PbHF3 (P21/m, #11) | r²SCAN | average volume per atom 12.5 Å³/atom
Ta4Ir (I4/m, #87) | r²SCAN | average volume per atom 17.1 Å³/atom
Ti2Mo3Si3 (Ibam, #72) | r²SCAN | average volume per atom 14.5 Å³/atom
Y(HSO4)3·H2O (P-1, #2) | r²SCAN | average volume per atom 11.2 Å³/atom
Ir3Te4Se2 (C2/m, #12) | r²SCAN | average volume per atom 23.1 Å³/atom
Y3Ni2Si3 (Cmcm, #63) | r²SCAN | average volume per atom 18.2 Å³/atom
AgCrTe4 (P2/m, #10) | r²SCAN+rVV10 | average volume per atom 27.6 Å³/atom
ordered MoTe0.5Se1.5 (P3m1, #156) | r²SCAN+rVV10 | average volume per atom 21.8 Å³/atom
BaRhBiSb (Cmcm, #63) | r²SCAN+rVV10 | average volume per atom 28.3 Å³/atom
MgV2Pd9 (P4/mmm, #123) | r²SCAN | average volume per atom 14.7 Å³/atom
CdIn2UCl8 (P2/m) | r²SCAN+U | average volume per atom 32.5 Å³/atom
Tl2YUS4 (P2/m, #10) | r²SCAN+rVV10 | average volume per atom 26.4 Å³/atom